First-principles data

oxygen atom transfer from adsorbed CuO(Me-amd) to the Cu(111) surface leaving adsorbed Cu(Me-amd), Me-amd: N,N'-dimethylacetamidinate / r2SCAN+rVV10//rev-vdW-DF2 (remark: this method puts whole depositions too far uphill) / reaction energy at infinite separation of the adsorbed species 0.59 eV
the reaction Ir(acac)3* + O* → Ir(acac)2* + CH3C(O)2CHC(CH3)O* on Ir(111), acac: acetylacetonate / RPBE//rev-vdW-DF2 (remark: this method puts whole depositions too far uphill) / reaction energy at infinite separation of the adsorbed species -0.41 eV
reaction Al(Me-amd)(C2H5)* → Al(C2H5)* + Me-amd* on Al-terminated RuAl(100), Me-amd: N,N'-dimethylacetamidinate / rev-vdW-DF2 (remark: this method puts whole depositions too far uphill) / reaction energy at infinite separation of the adsorbed species 0.36 eV
reaction Ti(CH3)(Cp)* → Ti(Cp)* + CH3* on Si-terminated C54-TiSi2(111) / optB88-vdW//rev-vdW-DF2 (remark: this method puts whole depositions too far uphill) / reaction energy at infinite separation of the adsorbed species -1.14 eV